Calculated properties

We ran PW91 on monoclinic SnSi2Ge3 (#3) and found that its calculated maximum gap around the Fermi energy is 0.372 eV and its calculated electronic gap between occupied and empty levels is 0.372 eV.